Simulation summary

| Crystal | System | Theory | Smallest magnesium–nitrogen internuclear separation (central atom to ligand) [Å] | Longest centre–ligand distance r_max(Mg–N) [Å] | Bond angle ∠(N–Mg–N) [deg] |
|---|---|---|---|---|---|
| gaseous Mg(NHMe)(NEtMe)⁺ | doublet, cation of: (ethylmethylamido)(methylamido)magnesium | ωB97X-D3(BJ) | 1.854 | 2.059 | 179 |